Computed values

1. gaseous PI⁺, doublet, cation of: phosphorus monoiodide: ωB97X-D3(BJ) phosphorus–iodine distance 2.228 angstrom